DFT results

oxygen-vacancy–hydrogen complex near the interface of an amorphous La2O3 film on amorphous SiO2, 0.5 Å into the a-La2O3 from interface 1
functional: hybrid DFT (HSE06)
remark: one site in one model; a metastable level; the glass itself may hold the carrier; includes a wider rearrangement of the stack; this method missed its lab check
(+1/0) charge transition level above the a-La2O3 VBM: 4.26 eV

interstitial H near the a-La2O3/a-HfO2 interface, within amorphous La2O3, 0.1 Å off interface 1, attached to 1 O in charge state q = +1, to 1 Hf and 2 La in charge state q = -1
functional: DFT (r2SCAN)
remark: one site in one model; the same calculation in HSE06 missed its lab check
(+1/-1) charge transition level above the a-La2O3 VBM: 2.43 eV